## CrNbW$_{2}$N$_{4}$ in P3m1, biaxially strained by +2% in the (0001) plane
r2SCAN+rVV10 results
D(E) averaged from about 0.4 eV below to about 0.4 eV above E$_{F}$: 0.495 states/eV per atom
energy relative to the unstrained structure: 17.68 meV per atom
average in-plane stress (σ$_{xx}$ + σ$_{yy}$)/2 (tensile > 0): 13.83 GPa

## chalcopyrite LiInTe2 in I-42d
PET-OMat-S+D3(BJ) (machine-learned potential) results
lowest zone-centre optic mode frequency (negative when imaginary): 35.85 cm^-1

## RbKCa2F6 in Fm-3m, +2% uniaxial strain along [001]
DFT (PBE) results
energy relative to the unstrained structure: 2.094 meV per atom
σ (uniaxial, tension positive): 1.737 GPa

## KCNTe in Pbcm
DFT (PBEsol) results
harmonic average of the effective mass of holes over crystal directions: 2.041 m_0
Voigt–Reuss–Hill shear modulus: 7.12 GPa
polycrystalline Young's modulus (Hill): 18.27 GPa
Hill-averaged Poisson ratio: 0.283
speed of sound (longitudinal, polycrystalline): 2.703 km/s